Q: What does GGA-PBEsol give for KMgRhCl6 (space group P312)?
A: The low-frequency dielectric constant is 6.

Task: estimate the LDA result for trigonal Cd3 Mn3 S2 Se4 (space group P-3m1, #164) (remark: not the ground state).
Answer: net magnetic moment μ 1.2 μB/atom